When layered hexagonal GaN doped with 4.17 cat% Dy, held flat (stress-free, one quasi-random Ga46Dy2N48 cell) is calculated with DFT-LDA (remark: not checked against measurements), the relative energy (wurtzite phase = 0) is 450.0 meV per formula unit.